DFT results

| Formula | Space group | Functional | Plasma frequency [eV] | Rms Fermi velocity [×10⁵ m/s] | Resistivity times mean free path [×10⁻¹⁶ Ω m²] | Lowest plasma frequency [eV] | Highest plasma frequency [eV] | Resistivity times mean free path along best axis [×10⁻¹⁶ Ω m²] |
|---|---|---|---|---|---|---|---|---|
| CuAu2Zn6 | Immm | DFT (r2SCAN) | 7.41 | 10.4 | 10.0 | 6.70 | 7.80 | 9.40 |
| LaAg2Al | P63/mmc | DFT (r2SCAN) | 4.13 | 3.74 | 14.0 | 2.33 | 4.79 | 11.1 |
| ZnIn2Sn | P4/mmm | DFT (r2SCAN) | 10.25 | 15.1 | 7.40 | 9.28 | 10.70 | 6.77 |
| SrMgPt | P-62m | DFT (r2SCAN) | 3.72 | 6.47 | 24.4 | 3.67 | 3.74 | 23.9 |
| Y2Pt4Al3Ge | P-4m2 | DFT (r2SCAN) | 3.84 | 5.77 | 19.6 | 2.14 | 4.45 | 14.4 |
| TiAuZn | P63/mmc | DFT (r2SCAN) | 2.68 | 3.01 | 22.3 | 2.66 | 2.69 | 21.5 |
| Ti3NbZn2 | P4/mmm | DFT (r2SCAN) | 2.62 | 2.67 | 20.4 | 1.72 | 2.96 | 16.1 |
| MgIr6Si4 | P-6m2 | DFT (r2SCAN) | 3.41 | 4.99 | 22.0 | 3.37 | 3.47 | 21.6 |
| Rh6Al5Si | Immm | DFT (r2SCAN) | 4.97 | 6.17 | 13.4 | 4.05 | 6.28 | 7.74 |
| LaAgSn2 | P4/nmm | DFT (r2SCAN) | 3.98 | 5.65 | 19.0 | 2.53 | 4.53 | 14.9 |
| VOTe | Pmmn | r2SCAN+rVV10 | 4.28 | 6.33 | 20.5 | 1.27 | 6.71 | 9.98 |
| In4CrCl7 | C2/m | r2SCAN+U+rVV10 | 1.46 | 2.85 | 81.1 | 0.32 | 2.46 | 29.6 |
| Hf3Zr3MnTe2 | P-62m | DFT (r2SCAN) | 2.68 | 3.31 | 24.4 | 1.49 | 4.13 | 10.7 |
| LaMg6Sn2 | P4/mmm | DFT (r2SCAN) | 4.09 | 6.58 | 21.1 | 3.87 | 4.51 | 18.0 |
| DyNiGe | Pnma | DFT (r2SCAN) | 3.56 | 3.88 | 16.0 | 3.13 | 4.23 | 10.9 |
| Mg8RhIn5 | I-4 | DFT (r2SCAN) | 3.96 | 6.04 | 20.9 | 3.92 | 3.98 | 20.4 |
| BaNiPdAs2 | I-4m2 | DFT (r2SCAN) | 4.33 | 4.75 | 13.0 | 2.40 | 5.02 | 9.86 |
| La3Pd4Zn2 | C2/m | DFT (r2SCAN) | 3.36 | 3.88 | 18.4 | 2.90 | 3.74 | 15.4 |
| Mg2Rh3In5 | C2/c | DFT (r2SCAN) | 3.06 | 4.89 | 28.1 | 2.24 | 3.48 | 23.0 |
| W3Rh2Ir3 | Immm | DFT (r2SCAN) | 5.26 | 5.29 | 10.5 | 4.00 | 6.09 | 7.75 |
| SrIr2Ga3 | Cmcm | DFT (r2SCAN) | 3.52 | 5.00 | 21.5 | 3.36 | 3.67 | 19.4 |
| La2YSi2 | P4/mbm | DFT (r2SCAN) | 1.48 | 2.98 | 74.2 | 1.39 | 1.64 | 63.8 |
| La2Rh3 | Fdd2 | DFT (r2SCAN) | 2.09 | 1.88 | 22.6 | 1.62 | 2.38 | 16.7 |
| Ba3CrS5 | P63/mcm | r2SCAN+rVV10 | 2.64 | 10.0 | 70.3 | 0.03 | 4.58 | 23.4 |